First-principles data

With r2SCAN+U, we obtain for CaCdMn11Al7Si11O44(AsO4) (P1) a bulk modulus B0 of 169 GPa.

Calculations on BaGeF6 (R-3m) with r2SCAN+rVV10 yield a bulk modulus B0 of 66 GPa.

With r2SCAN+rVV10, we obtain for BaRhPd7Bi24 (R3) a bulk modulus B0 of 70 GPa.

With r²SCAN, we obtain for Nb4N5 (I-4m2) a bulk modulus B0 of 327 GPa.